Computed values

When tetragonal P42/nmc Hf0.5Zr0.5O2 with Ti substituting 6.25% of the cations (Hf15Zr15Ti2O64 SQS supercell, one configuration, matched to the polar phase's (111) plane at +3% biaxial strain, own lowest-energy orientation) is calculated with r2SCAN+rVV10 (remark: the tetragonal cell is distorted, and is tetragonal only on average), the mean BEC of Ti is 5.23 e, the mean BEC of Hf is 5.23 e, the mean BEC of Zr is 5.33 e and the mean BEC of O is -2.64 e.
We ran r2SCAN+rVV10 on the P21/c monoclinic phase of HfO2 with Ti dopants occupying 6.25% of cation sites (Hf30Ti2O64 SQS supercell, one configuration, matched to the polar phase's (111) plane at +1% biaxial strain, own lowest-energy orientation) (remark: the monoclinic phase is strongly distorted) and found that its mean BEC of Ti is 5.22 e, its mean BEC of Hf is 5.25 e and its mean BEC of O is -2.63 e.